First-principles data

Q: What does PBEsol give for Al at the Σ11 STGB (boundary plane (113), tilt axis [1-10]) in fcc Ir (1.17 solute atoms per nm²) (remark: the same calculation in r2SCAN missed its lab check)?
A: The impurity segregation energy at its preferred segregation site, relative to its preferred site in bulk iridium (negative if bound) is -0.23 eV.